DFT results

transition-state theory on optB88-vdW//r2SCAN+rVV10 (no better than guessing on published processes) run on Si(100)-(2×1) with one OH and one H per dimer, the OH all facing the same side of the row, vs. amorphous SiO2 having 4.1 OH per nm², initial uptake of (cyclopentadienyl)tris(dimethylamido)hafnium with no inhibitor, precursor gas at 10 Pa (remark: r2SCAN+rVV10 missed its lab check on sticking probabilities; first steps on ideal surfaces, not a film's selectivity; one patch of a glass that a learned potential made; the slab has a lower form; this approach missed its lab check on selectivity) finished: log10 uptake-rate selectivity of hydroxylated Si over SiO2 at 150 °C = 0.0, log10 uptake-rate selectivity of hydroxylated Si over SiO2 at 250 °C = 0.0, log10 uptake-rate selectivity of hydroxylated Si over SiO2 at 350 °C = 0.0